{"formula": "GeSi2", "sg": "P-3m1", "case": "+2.4% uniaxial strain along [1-100], other dimensions held", "xc": "DFT-PBEsol", "direction-averaged hole mass mh (harmonic mean) [m0]": 0.158, "strain energy per atom [meV/atom]": 6.116, "uniaxial stress (+ tensile, − compressive) [GPa]": 3.928}